First-principles data

1. Li<sub>15</sub>(N<sub>3</sub>)Te<sub>7</sub> (Cm): HSE06 with spin-orbit coupling CBM Rashba splitting coefficient calculated with HSE06 0.01 eV Å, valley splitting energy at the top of the valence band with the HSE06 hybrid functional 0.000 meV, difference between the minimum direct gap and the fundamental gap (HSE06+SOC) 0.00 eV
2. TlGe<sub>3</sub>TeI<sub>5</sub> (P3m1): HSE06 with spin-orbit coupling CBM Rashba splitting coefficient calculated with HSE06 0.22 eV Å, fraction of the CBM spin texture along a single axis (HSE06) 50 %, HSE06 overall share of conduction-band-edge spins along a single axis 50 %, valley splitting energy at the top of the valence band with the HSE06 hybrid functional 0.000 meV, difference between the minimum direct gap and the fundamental gap (HSE06+SOC) 0.07 eV